First-principles data

2D NbOBr2 (monolayer, NbOI2 prototype), +4% in-plane biaxial strain, no polar off-centering, same unit cell as the polar structure by DFT-LDA (remark: not checked against measurements) -> energy referenced to the polar configuration 160.30 meV per 8-atom cell